the reactant complex of the gas-phase protolysis MoCl5 + CH3OH → Mo(CH3O)Cl4 + HCl, doublet | PBE0-D3(BJ)//ωB97X-D3(BJ) (remark: not checked against measurements) | enthalpy at 298 K relative to the separated reactants -63.6 kJ/mol
the reactant complex of the gas-phase insertion Si(CH3)3(N(CH3)2) + SiH2 → CH3N(CH3)Si(CH3)2SiH2CH3, singlet | r2SCAN-D4//ωB97X-D3(BJ) (remark: not checked against measurements) | enthalpy at 298 K relative to the separated reactants -142.3 kJ/mol
prereaction complex for gas-phase formation of Al(HCOO)Cl2 and HCl from AlCl3 and HCOOH by protonolysis, singlet | ωB97M-V//ωB97X-D3(BJ) (remark: not checked against measurements) | enthalpy at 298 K relative to the separated reactants -134.8 kJ/mol
intermediate in the gas-phase exchange of ligands between Al(CH3)3 and AlI3 to give Al(CH3)2I and Al(CH3)I2, singlet, with both the old and the new bonds | PW6B95-D3(BJ)//ωB97X-D3(BJ) (remark: not checked against measurements) | enthalpy at 298 K relative to the separated reactants -111.6 kJ/mol
reactant complex of the gas-phase abstraction Ru(C6H6)(chd) + H → Ru(cyclo[CH2CHCHCHCHCH])(C6H6) + H2, doublet; chd: 1,3-cyclohexadiene | ωB97M-V//ωB97X-D3(BJ) (remark: not checked against measurements) | enthalpy at 298 K relative to the separated reactants -77.1 kJ/mol
gas-phase adduct of RhCl(PF3)2 with SiH2Cl2 preceding oxidative addition to form RhH(SiHCl2)Cl(PF3)2, singlet | PBE0-D3(BJ)//ωB97X-D3(BJ) (remark: not checked against measurements) | enthalpy at 298 K relative to the separated reactants -72.8 kJ/mol
the reactant complex of the gas-phase reaction HfCp2Cl2 + SiH3OH → Hf(OSiH3)CpCl2 + CpH, singlet; second reactant: a molecular model of a lone silanol, in its smallest model; surface modeled: silica | PW6B95-D3(BJ)//ωB97X-D3(BJ) (remark: not checked against measurements) | enthalpy at 298 K relative to the separated reactants -28.3 kJ/mol
an intermediate of the gas-phase ligand exchange ZrF4 + Al(CH3)2Cl → ZrClF3 + Al(CH3)2F, singlet, with both the old and the new bonds | ωB97M-V//ωB97X-D3(BJ) (remark: not checked against measurements) | enthalpy at 298 K relative to the separated reactants -123.9 kJ/mol
gas-phase RhCl(CO)2···Al(CH3)3 adduct formed prior to ligand exchange to Rh(CH3)(CO)2 and Al(CH3)2Cl, singlet | ωB97M-V//ωB97X-D3(BJ) (remark: not checked against measurements) | enthalpy at 298 K relative to the separated reactants -133.2 kJ/mol
the reactant complex of the gas-phase abstraction WO2Cl2 + CH3 → WO2Cl + CH3Cl, doublet | PW6B95-D3(BJ)//ωB97X-D3(BJ) (remark: not checked against measurements; strong spin-orbit coupling is left out) | enthalpy at 298 K relative to the separated reactants -8.1 kJ/mol
the reactant complex of the gas-phase abstraction TiCl4 + H → TiCl3 + HCl, doublet | r2SCAN-D4//ωB97X-D3(BJ) (remark: not checked against measurements) | enthalpy at 298 K relative to the separated reactants -1.9 kJ/mol
an intermediate of the gas-phase ligand exchange TaI5 + Al(CH3)3 → Ta(CH3)I4 + Al(CH3)2I, singlet, with both the old and the new bonds | ωB97M-V//ωB97X-D3(BJ) (remark: not checked against measurements) | enthalpy at 298 K relative to the separated reactants -63.0 kJ/mol
product complex of the gas-phase silylation Nb((CH3)3CN)(N(CH3)2)3 + Si2H6 → Nb((CH3)3CN)(N(CH3)2)2(SiH3) + SiH3N(CH3)2, singlet | PW6B95-D3(BJ)//ωB97X-D3(BJ) (remark: not checked against measurements) | enthalpy at 298 K relative to the separated reactants -9.6 kJ/mol
intermediate in the gas-phase exchange of ligands between MoBr4 and AlCl3 to give MoBr3Cl and AlBrCl2, triplet, with both the old and the new bonds | ωB97M-V//ωB97X-D3(BJ) (remark: not checked against measurements) | enthalpy at 298 K relative to the separated reactants -75.1 kJ/mol
intermediate of the gas-phase ligand exchange Ru(EtCp)2 + AlH3 → RuH(EtCp) + AlH2(EtCp), singlet, with both the old and the new bonds | r2SCAN-D4//ωB97X-D3(BJ) (remark: not checked against measurements) | enthalpy at 298 K relative to the separated reactants -44.0 kJ/mol
reactant complex of the gas-phase reaction MoO2Br2 + Si(OH)(NH2)3 → MoO2(OSi(NH2)3)Br + HBr, singlet; second reactant: a molecular model of a silanol on nitride; surface modeled: silicon nitride | PW6B95-D3(BJ)//ωB97X-D3(BJ) (remark: not checked against measurements) | enthalpy at 298 K relative to the separated reactants -85.4 kJ/mol